Calculated properties

[PBEsol] Ru [P6₃/mmc], ordered alloy formed by replacing 1 out of every 16 Ru atoms with Ta, cell formula Ru₁₅Ta, SG P-6m2, charge 0: average lattice parameter a referred to the host unit cell = 2.704 Å, c_avg (host-cell basis) = 4.284 Å
[r²SCAN] NiSi [Pnma], defect pair of platinum and off-center oxygen, each replacing one nickel atom,, MnP prototype, 96 atoms in the defect-free supercell (remark: not checked against measurements; may include binding to the vacancy beside O; the interaction reaches far, so further shells and periodic images may matter): maximum binding energy among the configurations examined (attraction positive) = 0.152 eV
[RPBE] one adsorbed W atom on a (110)-oriented Ta substrate compressed by 3% along both in-plane directions (remark: not checked against measurements): hopping barrier along the easiest diffusion direction = 0.705 eV
[HSE06 on r2SCAN geometries] a-In-Zn-O (cation ratio In:Zn = 1:1), Zn atom (bonded to 4 O; 3.27 Å from the defect) at an O vacancy holding one H (charge +1; as H on metal; the missing O was bonded to 3 In; nearest metals In at 1.9 Å, In at 2.3 Å, In at 2.6 Å, Zn at 3.3 Å and Zn at 3.3 Å) (remark: such values missed their lab check; a learned potential made the glass; includes a lasting rearrangement of the glass): ⁶⁷Zn NQCC (C_Q) = 30.3 MHz
[TASK on r2SCAN geometries] rhombohedral InGaZnO₄ (R3m) with Pb substituting for 11.1% of the Ga (1.4×10²¹ dopants per cm³), non-SOC calculation, crystal with distinct Ga and Zn layers, ordered array of charge-neutral dopants, undoped lattice constants from r2SCAN (remark: not checked against measurements): ΔE_VBM (doped minus undoped, host cores aligned) = 0.025 eV, retained spectral weight at the valence band maximum (VBM) = 96 %, fraction of the valence band edge state on lead = 0.1 %, VBM exchange splitting ΔEex (minority − majority) = 0.023 eV
[HSE06 ΔSCF] bilayer of a-SiO₂ on top of a-InGaZnO₄, O atom (bonded to 1 Ga at 1.89 Å, 1 Zn at 2.07 Å and 1 In at 2.07 Å; 2.8 Å from the defect's centre; 2.5 Å into the amorphous InGaZnO4 from the interface) at an O vacancy with added N (charge -1; at the interface) in a stack (remark: atoms' shifts narrowly missed their lab check; one small model of the interface; includes a wider rearrangement of the stack): O 1s core-electron binding energy shift (ΔCEBE), zeroed at the interior average of the amorphous InGaZnO₄ film without the defect = -0.72 eV
[PBEsol ΔSCF on HSE06 geometries] HfO₂/SiO₂/Si₀.₇₅Ge₀.₂₅(001) (channel strained to Si), O atom (bonded to 2 Si at 1.63 to 1.64 Å with an angle of 143°; 4.3 Å from the defect's centre; 0.6 Å into the amorphous SiO2 from the Si0.75Ge0.25/SiO2 interface at the channel's upper face) at a Si vacancy with added H (charge 0; spin moment 1 μB; 2.7 Å into the Si0.75Ge0.25 from the Si0.75Ge0.25/SiO2 interface at the channel's upper face) in a stack (remark: atoms' shifts narrowly missed their lab check; one small model of the interface; the alloy is an ordered stand-in): O 1s ΔBE, initial-state part (with defect minus without, same atom) = 0.12 eV, final-state contribution to the O 1s core-level shift relative to the same atom without the defect = -0.15 eV
[r2SCAN+rVV10] AlMe2(OiPr) adsorbed on Si(111), with one CH3 on each top Si atom, coverage 0.87 × 10¹⁴ cm⁻², molecular state: surface deformation energy = 0.01 eV, adsorbate contribution to the deformation energy = 0.06 eV, E_int between the deformed adsorbate and surface = -0.59 eV, nonlocal vdW term of the adsorption energy = -0.36 eV
[rev-vdW-DF2] (0001) face of beta-Si₃N₄ carrying 6.0 NH₂ sites and 6.0 NH sites per nm², band of the symmetric N-H stretch of NH2 bonded to Si (one mode per cell) at the reacting site after the step N-HfCl(NH2)2* + NH3 → N-Hf(NH2)3* + HCl (earlier: HfCl4 binds at N-H and loses Cl as HCl, then NH3 replaces the grafted group's Cl with NH2, releasing HCl (twice)), supercell cross-section 1.5 nm² (remark: not checked against measurements; the product may have lower forms): IIR per cell (E ⊥ surface) = 4.5 km/mol
[r2SCAN + harmonic transition-state theory] WSi2 [I4/mmm], He migration by the interstitial mechanism, in the fastest direction, within the (001) plane (remark: not checked against measurements; most of the impurity would be trapped at vacancies, so a measured diffusivity would be lower): base-10 logarithm of the diffusivity D (m²/s) at 100 °C = -13.1, base-10 logarithm of the diffusivity D (m²/s) at 400 °C = -9.9, base-10 logarithm of the diffusivity D (m²/s) at 800 °C = -8.4, Arrhenius activation energy Ea of diffusion at 400 °C = 0.54 eV, log10 of the diffusion pre-exponential factor D0 (m²/s) at 400 °C = -5.8
[HISS] an O vacancy near the interface of amorphous Y2O3 on amorphous SiO2, 5.3 Å into the amorphous Y2O3 from interface 1, at a site bonded to 3 Y (remark: one site in one model; shallow levels aren't counted; a lower structure may be missing): thermodynamically stable charge state with EF at the valence band maximum of amorphous Y₂O₃ = 2 e, most stable charge state when EF lies at the CBM of a-Y₂O₃ = 0.00 e
[TASK] O vacancy with added Cl near the interface of orthorhombic HfO₂(100) on amorphous SiO₂, in o-HfO₂, 0.7 Å away from interface 1 (remark: one site in one model; shallow levels aren't counted): most stable charge state for EF at the valence band maximum of orthorhombic HfO₂ = 1 e, favoured charge state with the Fermi level at the conduction band edge of orthorhombic HfO₂ = -1 e
[TASK on r2SCAN geometries] Te-substituted GaP (F-43m, 3.12% Te occupancy on the P site, 7.7×10²⁰ cm⁻³), periodic dopants in the neutral charge state, lattice vectors of the r2SCAN-relaxed undoped host, spin-orbit effects omitted (remark: not checked against measurements; the sampled k-points may miss some valleys): EF relative to the CB edge (undoped host, equal number of excess electrons, jellium countercharge) = 0.225 eV
[r²SCAN] non-crystalline In–Ga–Zn oxide with [In]:[Ga]:[Zn] = 10:1:1, 14 O atoms (those within 4 Å of the defect) at an O vacancy holding one H (charge -1; as H on metal; the missing O was bonded to 4 In; nearest metals In at 2.0 Å, In at 2.5 Å, In at 2.5 Å, Ga at 2.7 Å and In at 3.2 Å) (remark: not checked against measurements; a learned potential made the glass; it may ionize in a larger cell; metals trap two of the electrons, and in HSE06 such forms are almost never as stable as charge +1; includes a lasting rearrangement of the glass; without the cell's charged background, about 0.2 eV higher per unit of positive charge): average initial-state O 1s core-level binding energy shift relative to the same atoms in the defect-free structure = -0.05 eV
[DD-RSH-CAM] zincblende CdS, Se substituting for S (Se_S) (remark: a charge may not be stable): (2+/0) CTL above the VBM = 0.16 eV, (2+/0) CTL below the CBM = 2.52 eV
[r2SCAN on HSE06 geometries] hexagonal GaN, complex of a Ga monovacancy and Mn substituting for Ga (V_Ga–Mn_Ga), charge -3, spin 2, about Cs symmetry, nucleus: Ga with 4 N at 1.85 to 1.99 Å, 3.11 Å from the atom with the most spin, mean of 2 alike (remark: may be spin-contaminated; the isotropic part lacks core polarization; in a test radical the isotropic part was over 25% off the all-electron value): gallium-69 contact hyperfine constant = 13.2 MHz, anisotropic part (A∥ − a_iso)/2 of the ⁶⁹Ga hyperfine interaction = 0.79 MHz
[PBE0-D3(BJ) on r2SCAN+rVV10 geometries] amorphous CaMgSi2O6, one H2 molecule, at one cell's lowest site, centred 2.4 Å from the nearest atom of the undisturbed glass, closest contact H to O 2.18 Å (remark: not checked against measurements; a learned potential made the glass): gas insertion energy E_ins (w.r.t. the free gas, negative for binding) = -0.05 eV
[ωB97X-D3(BJ)] the gas-phase ligand exchange MoHCl3 + SiH4 → MoH2Cl2 + SiH3Cl: distance between the newly bonded Mo and H atoms in the first product = 1.67 Å, Mo-H Mayer BO (bond formed, product 1) = 0.98, Mo Hirshfeld charge (first product) = 0.56 e, Si–Cl internuclear separation for the new bond in the second-listed product = 2.05 Å, Mayer's bond order for the new silicon-chlorine bond in the second-listed product = 1.13, q_Hirshfeld(Si) in product 2 = 0.34 e
[r²SCAN] interfacial N dangling bond backed by two Si and one Ga, with H added, in Si₃N₄ on the polar faces of Al₀.₂₅Ga₀.₇₅N, d = 1.4 Å into a-Si₃N₄ from the metal-polar (0001) Al₀.₂₅Ga₀.₇₅N interface (#1) (remark: one site in one model; one charge is only metastable; the glass itself may hold the carrier; a lower structure may be missing; the defect moves or rebonds away from this site; the carrier is trapped on other atoms nearby; the same calculation in HSE06 missed its lab check): (+1/0) charge transition level above the VBM of Al₀.₂₅Ga₀.₇₅N = 0.43 eV
[rev-vdW-DF2] bare Au(111), ordered monolayer of the sulfonic acid C6H6O3S (R-SO3H → RSO3* + ½ H2, R = phenyl), 4.58 molecules per nm², 2 per cell (remark: this kind of calculation missed its lab check; such tilts were far too large; without the herringbone reconstruction): average chain tilt angle with respect to the surface normal = 1.5 deg
[r2SCAN+rVV10] Sr-doped m-Hf₀.₅Zr₀.₅O₂ (P21/c), 3.12 cat% Sr, with 1.56% compensating O vacancies, +3% biaxial strain relative to the polar phase's (111) plane, lowest-energy orientation for this phase, one Zr₁₆Hf₁₅SrO₆₃ SQS cell: d_mean(Sr), bond length = 2.418 Å
[r²SCAN] non-crystalline In–Ga–Zn oxide with [In]:[Ga]:[Zn] = 1:4:1, O atom (bonded to 1 In, 1 Ga and 1 Zn; 3.48 Å from the defect) at an O vacancy holding one H (charge -1; as H on metal; the missing O was bonded to 3 Ga; nearest metals Ga at 1.5 Å, Ga at 2.1 Å, Ga at 2.4 Å, Ga at 3.7 Å and Ga at 3.8 Å) (remark: such values missed their lab check; a learned potential made the glass; metals trap two of the electrons, and in HSE06 such forms are almost never as stable as charge +1; the sign means little, as η is near 1): C_Q (e²qQ/h) of ¹⁷O = -4.04 MHz, quadrupole asymmetry parameter η = 0.95
[r2SCAN+rVV10] a Ga dangling bond (backed by two As and one O) near the interface of Al2O3 on cation-terminated In0.5Ga0.5As(001), 0.5 Å into the In0.5Ga0.5As from interface 1, the upper cation-terminated (001) face of In0.5Ga0.5As against Al2O3, total charge 0, reaction: Ga• + HF → Ga-F + H (remark: one path at one site in one model; the released atom ends up bonded, not free; an end point may not be fully relaxed; more than one step, with one saddle converged; not checked against measurements): ΔETS vs. DB⁰ + HF(g) = 0.03 eV
[rev-vdW-DF2] bilayer of ZrSSe (S-Zr-Se from the bottom) sliding from AbC AcB to AbC BaC stacking, site order: bottom to top, uppercase = anion (remark: not checked against measurements): lattice const. (fixed to the 1L value) = 3.713 Å, electrostatic potential step change (top − bottom, in vacuum) = -113.7 mV, magnitude of ΔP_2D/2 on switching (out-of-plane dipole per unit area) = 0.503 pC/m
[r2SCAN+rVV10] polar orthorhombic (Pca21) HfO2 with Gd on 6.25% of the cation sites and compensating vacancies on 1.56% of the O sites, (111) film at +2% biaxial strain, one quasi-random Hf30Gd2O63 cell, uniform polarization reversal with the polar and spacer layers swapping roles (remark: not checked against measurements): ΔE(reversed − initial), same dopant site occupancy = 12.2 meV per formula unit, Psp (half the switching charge along c) = 42.4 μC cm⁻², OOP spontaneous polarization = 24.1 μC cm⁻²
[HSE06] theta-Al₂O₃, complex of Mg substituting for Al and Hf substituting for Al (Mg_Al–Hf_Al), charge +1, spin 1/2, on the Al site with 6 O at a mean 1.93 Å and the Al site with 6 O at a mean 1.93 Å, about C1 symmetry, nucleus: O with 2 Al at 1.73 Å and 1 Mg at 1.97 Å, 2.9 Å from the atom with the most spin (remark: HSE06, which gave the structure, may spread the hole too far): a_iso(¹⁷O) = -3.35 MHz, axial component of the ¹⁷O hyperfine tensor, (A∥ − A_iso)/2 = -4.31 MHz, electric quadrupole interaction constant eQV_zz/h of O-17 = 3.29 MHz, η = 0.26, Voronoi spin population of the atom = 0.023 electrons, l = 0 projected spin population in the atom's PAW sphere = 0.001 electrons
[r²SCAN] Al₂Cu [I4/mcm], complex of two manganese atoms replacing two copper atoms, θ-phase, 96 lattice sites per supercell, pair distance 2.33 Å on sites nominally 2.40 Å apart, sharing 4 host neighbours, AFM-coupled moments: excess relaxation volume of the pair over the two separated defects combined = -1.7 Å³, max. displacement of a matrix atom = 0.04 Å, QTAIM atomic charge q(Mn) = -1.86 e, closest Mn-Cu contact = 2.44 Å, off-centre shift of manganese relative to its lattice site = 0.04 Å
[rev-vdW-DF2] the reaction 20 Mo(s) + MoCp2Cl2(g) → MoCl2(s) + 10 Mo2C(s) + 5 H2(g) (remark: this method missed its lab check, putting depositions too far uphill): ΔE_rxn (electronic) = -7.60 eV, ΔG at 200 °C with each gas at 1 bar = -10.96 eV, ΔG at 300 °C with each gas at 1 bar = -11.37 eV, ΔG at 400 °C with each gas at 1 bar = -11.82 eV
[r2SCAN + Landauer transport] Mo at the Σ5 (001) twist grain boundary in fcc Rh, substituting for Rh, 2.77 solute atoms per nm² (remark: this method missed its lab check on pure metals' clean boundaries; the solute changed the boundary's structure; may not be converged): RA_doped − RA_clean = 0.086 fΩ m², areal resistance = 0.484 fΩ m², mean electron reflection probability = 53.5 %, areal Landauer conductance = 1.106 ×10¹⁵ S/m²
[LC-ωPBE-D3(BJ)/SMD//B3LYP-D4] aqueous cleavage of the Si-O bond of Si(CH=CH2)(CH3)2-OSiH3 (a cluster model of a silylated oxide or low-k film) by H3PO4, direct mechanism with no adduct intermediate, 3 additional explicit waters, etchant concentration 1 mol/L (remark: this method missed its lab check; the change with temperature is unreliable): log10 of the per-bond transition state theory rate in s⁻¹ at 80 °C in 1 M etchant = -2.8, log10 of the per-bond transition state theory rate in s⁻¹ at 160 °C in 1 M etchant = -1.7
[LAK on r2SCAN geometries] In₂O₃ in the amorphous phase, O atom (bonded to 3 In at 2.09 to 2.15 Å), pristine, quenched model 5 (remark: such values missed their lab check; a learned potential made the glass): C_Q (e²qQ/h) of ¹⁷O = 4.21 MHz
[DD-r2SCAN] m-HfO₂, complex of W substituting for Hf and C substituting for O (W_Hf–C_O), most stable geometry for each charge state (remark: the supercell may bias an open shell's anisotropy; not checked against measurements): gradient of formation energy against tensile biaxial strain, (001) plane, charge -1, p-type limit (EF at VBM) = 18 meV/%, first derivative of the defect formation energy with respect to tensile strain, [100] uniaxial stress, q = -1, Fermi level pinned at the top of the valence band = -58 meV/%